DFT results

Mg₂O(SO₄) (space group C2/m, monoclinic), (201) facet
functional: r²SCAN
surface energy σ: 0.62 J/m2

Ca₅Si₃F (space group I4/mcm, tetragonal), (102) facet
functional: r²SCAN
surface energy σ: 0.80 J/m2